Calculated properties

We ran rev-vdW-DF2 on a (10-10) slab of Ti2CN (space group R-3m) (4.3 Å film) (remark: doubtful: it includes the strain energy of another functional's geometry) and found that its E_surf is 4.15 J m⁻².
We ran PBEsol on a (010) slab of ordered Mg0.25Zn0.75O (space group Cm) (4.9 Å film) and found that its E_surf is 1.18 J m⁻².
We ran BLYP on a (11-20) slab of ordered Ta0.5Nb0.5C (space group P-6m2) (3.7 Å film) (remark: doubtful: it includes the strain energy of another functional's geometry) and found that its E_surf is 1.78 J m⁻².
When a (101) slab of KNi2Se2 (space group I4/mmm) (11.1 Å film) is calculated with PET-OMat-S (machine-learned potential), the E_surf is 0.30 J m⁻².
When the (010) surface of δ-CsPbI3 (space group Pnma) (7.1 Å film) is calculated with PET-MAD-S 1.6 (machine-learned potential), the E_surf is 0.19 J m⁻².
We ran rev-vdW-DF2 on a (010) slab of ordered Hf0.8Zr0.2N (space group Immm) (9.1 Å film) (remark: doubtful: it includes the strain energy of another functional's geometry) and found that its E_surf is 1.95 J m⁻².
When the (110) surface of half-Heusler YNiBi (space group F-43m) (13.5 Å film) is calculated with MACE-MPA-0+D3(BJ) (machine-learned potential), the E_surf is 1.44 J m⁻².
When a (001) slab of orthorhombic SrCuO2 (8.0 Å film) is calculated with MACE-MPA-0 (machine-learned potential), the E_surf is 0.77 J m⁻².
We ran PBEsol on a (0001) slab of A7 Sb (14.7 Å film) and found that its E_surf is 0.29 J m⁻².
When a (110) slab of TaWO4 (space group I4_1md) (9.8 Å film) is calculated with SevenNet-0 (machine-learned potential), the E_surf is 0.96 J m⁻².
We ran r2SCAN on the (11-20) surface of Cd5STe4 (space group R3m) (6.9 Å film) (remark: doubtful: it includes the strain energy of another functional's geometry) and found that its E_surf is 0.28 J m⁻².
When the (110) surface of rock-salt LiCl (space group Fm-3m) (20.0 Å film) is calculated with PBE, the E_surf is 0.30 J m⁻².
We ran PW91 on the (11-20) surface of CaIn2P2 (space group P63/mmc) (8.0 Å film) (remark: doubtful: it includes the strain energy of another functional's geometry) and found that its E_surf is 0.77 J m⁻².
When a (001) slab of FeB (space group Cmcm) (7.4 Å film) is calculated with PBE, the E_surf is 3.05 J m⁻².
We ran RPBE+D3(BJ) on a (11-20) slab of ordered HgSe0.5Te0.5 (space group P3m1) (4.4 Å film) (remark: doubtful: it includes the strain energy of another functional's geometry) and found that its E_surf is 0.42 J m⁻².
We ran RPBE on the (010) surface of cotunnite-type CaH2 (space group Pnma) (5.3 Å film) (remark: doubtful: it includes the strain energy of another functional's geometry) and found that its E_surf is 0.54 J m⁻².
We ran PBEsol on a (010) slab of Al2GeSiO7 (space group Cm) (11.8 Å film) and found that its E_surf is 1.73 J m⁻².
We ran r2SCAN on a (10-10) slab of rhombohedral Ni3C (6.5 Å film) (remark: doubtful: it includes the strain energy of another functional's geometry) and found that its E_surf is 2.34 J m⁻².
We ran EAM (force field) on a (100) slab of WMo5 (space group P2/m) (10.9 Å film) and found that its E_surf is 2.83 J m⁻².
When a (10-10) slab of C14 ZrMn2 (space group P6_3/mmc) (4.2 Å film) is calculated with PBEsol, the E_surf is 2.60 J m⁻².
When a (11-20) slab of Nb2C (space group P-3m1) (4.7 Å film) is calculated with PBE, the E_surf is 2.93 J m⁻².
When a (11-20) slab of InAlO3 (space group R3c) (10.4 Å film) is calculated with PBE, the E_surf is 1.19 J m⁻².
We ran PBE on a (11-20) slab of ordered Mg0.5Zn0.5Te (space group P3m1) (8.8 Å film) (remark: doubtful: it includes the strain energy of another functional's geometry) and found that its E_surf is 0.22 J m⁻².
When the (11-20) surface of CaZn2Sb2 (space group P-3m1) (6.6 Å film) is calculated with PBEsol, the E_surf is 0.58 J m⁻².
When a (11-20) slab of ordered In0.5Al0.5As (space group P3m1) (10.4 Å film) is calculated with MACE-MPA-0+D3(BJ) (machine-learned potential), the E_surf is 0.67 J m⁻².
We ran LDA on a (11-20) slab of HgTiN2 (space group P3m1) (5.1 Å film) (remark: doubtful: it includes the strain energy of another functional's geometry) and found that its E_surf is 1.23 J m⁻².
When a (11-20) slab of TaSiC2 (space group P6_3mc) (8.0 Å film) is calculated with PBE (remark: doubtful: it includes the strain energy of another functional's geometry), the E_surf is 1.80 J m⁻².
When a (110) slab of Hf3AlN (space group Cmcm) (9.5 Å film) is calculated with RPBE (remark: doubtful: it includes the strain energy of another functional's geometry), the E_surf is 2.17 J m⁻².
When a (11-20) slab of LiCdSn (space group P6_3/mmc) (9.6 Å film) is calculated with PBE (remark: doubtful: it includes the strain energy of another functional's geometry), the E_surf is 0.33 J m⁻².
When the (001) surface of rock-salt MgSe (space group Fm-3m) (16.3 Å film) is calculated with r2SCAN, the E_surf is 0.40 J m⁻².
We ran PBE on a (11-20) slab of wurtzite AlAs (space group P6_3mc) (10.0 Å film) (remark: doubtful: it includes the strain energy of another functional's geometry) and found that its E_surf is 0.65 J m⁻².
We ran WC on a (0001) slab of hcp Al (space group P6_3/mmc) (9.4 Å film) and found that its E_surf is 0.91 J m⁻². When Al (Fm-3m) is measured, the mean surface energy is 1.1 J/m² (300 K, approximate).